{"formula": "ZrGaAl2", "sg": "I4/mmm", "xc": "DFT (r2SCAN)", "unit-cell edge length a [angstrom]": 3.912, "length of lattice vector c [angstrom]": 9.123}
{"formula": "CaP4(010)", "sg": "P21/c", "case": "slab thickness = 12.9 Å", "xc": "DFT (LDA)", "calculated minimum direct band gap [eV]": 0.931}
{"formula": "FeIr5", "sg": "Cmmm", "case": "neutral Ir vacancy (site 2 of 3), 48-atom cell, Ir-rich", "xc": "mBEEF", "remark": "doubtful: it includes the strain energy of another functional's geometry", "formation enthalpy [eV]": 2.48}
{"formula": "MgTl2Cl4", "sg": "C2/m", "case": "O dopant on a Cl site (OCl) (2-fold site), 5% O-doped", "xc": "DFT (r2SCAN)", "total spin moment per cell [μ_B]": 1, "max. atomic spin moment ms [μ_B]": 0.322}
{"formula": "Hf2ZrS4Se2", "case": "neutral S vacancy (VS) (site 3 of 4) in a sheet, periodic cell with 27 atoms", "xc": "DFT (r2SCAN)", "WF [eV]": 4.88}
{"formula": "FeCo4Pt", "case": "(10-10) thin film, around 10 angstroms thick, outermost cobalt swapped out for nickel", "xc": "hybrid DFT (HSE06)", "WF [eV]": 4.31}
{"formula": "Sc4Co3Ga", "sg": "P4/mmm", "case": "Pb dopant on a Ga site (PbGa), on 1 of 4 sublattice sites", "xc": "DFT (r2SCAN)", "average DOS within approximately ±0.4 eV of the Fermi level [states/eV per atom]": 0.395, "spin polarization near the Fermi level [%]": 11.87, "total spin moment per cell [μ_B]": 5.52, "max. atomic spin moment ms [μ_B]": 1.355}
{"formula": "CdZn3O4", "sg": "Pmn21", "case": "Cu dopant on a Cd site (CuCd), on 1 of 4 sublattice sites", "xc": "DFT (LDA)", "remark": "doubtful: it includes the strain energy of another functional's geometry", "energy of substitution [eV]": 1.98}
{"formula": "MgSc3Ir2", "case": "(110) thin film, ~9 Å thick, indexed on the ordered crystal's axes, outermost Ir replaced by Rh", "xc": "DFT-PBEsol", "WF [eV]": 3.74}
{"formula": "Sc6PdSi2(10-10)", "sg": "P-62m", "case": "slab thickness = 18.9 Å", "xc": "hybrid DFT (HSE06)", "calculated energy band gap [eV]": 0.00}
{"formula": "NiBi2O6", "sg": "P42/mnm", "case": "S substituting for O (next to 1 Ni), 1 in 24", "xc": "hybrid DFT (HSE06)", "total spin moment per cell [μ_B]": 7.883, "max. atomic spin moment ms [μ_B]": 1.749}
{"formula": "Hf3NbCN2", "sg": "I4mm", "case": "Ti dopant on a Hf site (TiHf) (4-fold site), on 1 of 15 sublattice sites", "xc": "HISS", "average DOS within approximately ±0.4 eV of the Fermi level [states/eV per atom]": 0.327}
{"formula": "BaAg2VSeS3", "sg": "P1", "xc": "DFT-PBEsol", "volume [Å^3/atom]": 23.1}
{"formula": "Ru2RhCo3Al6", "sg": "P1", "case": "Ga dopant on a Co site (GaCo) (site 1 of 3), on 1 of 9 sublattice sites", "xc": "TASK", "remark": "doubtful: the cells may be in different spin or electronic states, so their differences needn't come from the stated change", "average DOS within approximately ±0.4 eV of the Fermi level [states/eV per atom]": 0.259}
{"formula": "Ca2AlSi", "sg": "Amm2", "case": "(010) surface, 11.1 Å film", "xc": "DFT (LDA)", "average DOS within approximately ±0.2 eV of the Fermi level [states/eV per atom]": 0.482}
{"formula": "Au5Cu4", "case": "(001) thin film, thickness ≈ 7 Å", "xc": "DFT (LDA)", "average DOS within approximately ±0.2 eV of the Fermi level [states/eV per atom]": 0.241}
{"formula": "HfZr2Se3Te2S", "sg": "Cm", "xc": "rev-vdW-DF2", "volume [Å^3/atom]": 26.9}
{"formula": "MgZrCo", "sg": "Cmcm", "xc": "MACE-MPA-0 (machine-learned potential)", "remark": "doubtful: it relaxed to a cell whose proportions differ from the given one's by over 8%", "softest optical mode frequency at q = 0 (negative if unstable) [cm-1]": 81.52}
{"formula": "Cu2Al3(11-20)", "sg": "P-3m1", "case": "slab thickness = 8.2 Å", "xc": "DFT (LDA)", "WF [eV]": 4.62}
{"formula": "ZrAgAl(110)", "sg": "Cmcm", "case": "slab thickness = 9.1 Å", "xc": "HISS", "remark": "doubtful: it includes the strain energy of another functional's geometry", "γ_surf [J/m^2]": 1.89}
{"formula": "MgMnGe(100)", "sg": "P4/nmm", "case": "slab thickness = 3.8 Å", "xc": "DFT (LDA)", "net magnetic moment μ [Bohr magnetons per atom]": 1.04}
{"formula": "Mg2TiPd9", "sg": "P4/mmm", "case": "neutral antisite Pd on the Mg sublattice (PdMg), 48-atom simulation cell, with respect to the elemental phases", "xc": "r2SCAN+D3(BJ)", "formation enthalpy [eV]": 1.70}
{"formula": "Zr3RhNiAuZn3", "sg": "P3", "case": "neutral Au-on-Zn antisite, 27-atom cell, from the pure elements", "xc": "hybrid DFT (HSE06)", "remark": "doubtful: it includes the strain energy of another functional's geometry", "formation enthalpy [eV]": 0.02}
{"formula": "Nb3VN4", "sg": "P3m1", "xc": "r2SCAN+SOC", "average DOS within approximately ±0.4 eV of the Fermi level [states/eV per atom]": 0.450}
{"formula": "Ca8BiSbTe4Br2", "sg": "C222", "xc": "TM", "remark": "doubtful: it includes the strain energy of another functional's geometry", "ΔHf [eV/atom]": -1.55}
{"formula": "Mg3Ru(100)", "sg": "I4/mmm", "case": "slab thickness = 10.2 Å", "xc": "DFT (r2SCAN)", "remark": "doubtful: the cell's symmetry or starting geometry may have kept it from a lower structure", "WF [eV]": 3.77}
{"formula": "Nb4Mo3Rh", "sg": "Pmmm", "case": "W substituting for Nb (next to 4 Mo and 4 Rh), 1 in 16", "xc": "mBEEF", "average DOS within approximately ±0.4 eV of the Fermi level [states/eV per atom]": 0.658}
{"formula": "MnPd4Al5", "sg": "P4/mmm", "xc": "hybrid DFT (HSE06)", "remark": "doubtful: it includes the strain energy of another functional's geometry", "ΔHf [eV/atom]": -0.86}
{"formula": "InSbO3", "sg": "R-3", "case": "sheet, 3 layers", "xc": "MS0", "calculated energy band gap [eV]": 3.46}
{"formula": "Nb2W(001)", "sg": "I4/mmm", "case": "slab thickness = 19.4 Å", "xc": "DFT (r2SCAN)", "mean nearest-neighbour (NN) spacing [angstrom]": 2.766, "slab thickness d between the centres of the outermost atoms [angstrom]": 17.79, "minimum distance between any two atoms [angstrom]": 2.716}
{"formula": "NbWMo2", "sg": "F-43m", "case": "Ti dopant on a W site (TiW), on 1 of 8 sublattice sites", "xc": "BEEF-vdW", "average DOS within approximately ±0.4 eV of the Fermi level [states/eV per atom]": 0.562}
{"formula": "Nb3Au2", "sg": "I4/mmm", "case": "Ca dopant on an Au site (CaAu), on 1 of 10 sublattice sites", "xc": "r2SCAN+SOC", "average DOS within approximately ±0.4 eV of the Fermi level [states/eV per atom]": 0.629}